First-principles data

formula & symmetry & system & method & nearest-neighbour distance d_NN of Zn (neighbour: N), charge -2 [Å] & Zn off-site displacement, q = -2 [Å] \\
\hline
silicon carbodiimide nitride (Si2CN4) & Aea2 & Zn_C center & HSE06 & 1.73 & 0.71 \\